With WC, we obtain for ZrRhGa in Pnma (remark: doubtful: it includes the strain energy of another functional's geometry) a relative energy E_rel (reference: P-62m structure) of 36.64 meV/atom.

Calculations on ScAuSn in P-6m2 with WC (remark: doubtful: it includes the strain energy of another functional's geometry) yield a relative energy E_rel (reference: P-62m structure) of -12.26 meV/atom.

Calculations on YNiIn in C2/m with LAK (remark: doubtful: it includes the strain energy of another functional's geometry) yield a relative energy E_rel (reference: P-62m structure) of 26.50 meV/atom.

Calculations on KS in Fm-3m with PET-OMAD-S (machine-learned potential) yield a relative energy E_rel (reference: P-62m structure) of 686.8 meV/atom.

Calculations on HgCu5 in P4/mmm with PET-MAD-S 1.6 (machine-learned potential) yield a relative energy E_rel (reference: P-62m structure) of -11.36 meV/atom.

Calculations on ZrIrSi in P21/m with TM (remark: doubtful: it includes the strain energy of another functional's geometry) yield a relative energy E_rel (reference: P-62m structure) of 3.80 meV/atom.

Calculations on cubic AgZn5 in F-43m, no. 216 with LAK (remark: doubtful: it includes the strain energy of another functional's geometry) yield a relative energy E_rel (reference: P-62m structure) of 48.98 meV/atom.

With RPA@r²SCAN, we obtain for cubic CoNiAs in F-43m, no. 216 a relative energy E_rel (reference: P-62m structure) of 27.72 meV/atom.

Calculations on orthorhombic LiNi5 in Cmmm, no. 65 with PBEsol+SOC (remark: doubtful: it includes the strain energy of another functional's geometry) yield a relative energy E_rel (reference: P-62m structure) of -0.71 meV/atom.

Calculations on orthorhombic HfIrSn in Pnma, no. 62 with BLYP (remark: doubtful: it includes the strain energy of another functional's geometry) yield a relative energy E_rel (reference: P-62m structure) of 170.2 meV/atom.

Calculations on tetragonal Pd2Ge in P4/nmm, no. 129 with HSE06 hybrid DFT (remark: doubtful: it includes the strain energy of another functional's geometry) yield a relative energy E_rel (reference: P-62m structure) of 63.53 meV/atom.